Simulation summary

| formula | space group | case | theory | remark | ¹⁴N isotropic hyperfine coupling constant [MHz] | ¹⁴N anisotropic hyperfine constant b (A∥ = a + 2b) [MHz] | ¹⁴N quadrupole coupling constant e²qQ/h [MHz] | local spin population from Voronoi analysis [electrons] |
|---|---|---|---|---|---|---|---|---|
| wurtzite aluminum nitride | P6<sub>3</sub>mc | aluminum-site titanium complexed with aluminum-site zinc, charge -1, spin 1/2, about Cs symmetry, nucleus: N with 3 Al at 1.87 Å and 1 Ti at 2.10 Å, 2.1 Å from the atom with the most spin | PBEsol on HSE06 geometries | - | -3.46 | 1.17 | 0.23 | 0.034 |
| BN | F-43m | Be on B's site next to interstitial H, charge -1, spin 1/2, about C3v symmetry, nucleus: N with 3 B at 1.52 Å and 1 Be at 1.64 Å, 3.13 Å from the atom with the most spin | DD-PBE0 on HSE06 geometries | this charge is never the stable one | 8.74 | 0.62 | -2.09 | 0.011 |